Simulation summary

Within r2SCAN ΔSCF on r2SCAN+rVV10 geometries, a surface Ga atom (bonded to 3 N, and to P of the adsorbate; 0.1 Å below the adsorbate-free surface's top heavy atom) beside intact adsorbed PH3 on bare GaN(10-10) (coverage 1.01 per nm²) (remark: its lab check passed, but had no case like this; its calibration, in a metal, may not carry over) is found to have a core-level Ga 2p3/2 binding energy (from the vacuum level of the adsorbate-free surface, calibrated to one measured line) of 1121.96 eV.